Simulation summary

[r2SCAN+rVV10] one Ga atom on defect-free freestanding single-layer 1T-TiS2, TS for passing through the sheet (remark: the spin state depends on the k-mesh): m_Hirshfeld(Ga) = 0.00 μB, total spin magnetic moment = 0 μB
[r2SCAN+rVV10] one Ga atom on defect-free freestanding single-layer 1T-SnS2, TS for passing through the sheet (remark: the spin state depends on the k-mesh): m_Hirshfeld(Ga) = 0.01 μB, total spin magnetic moment = 1 μB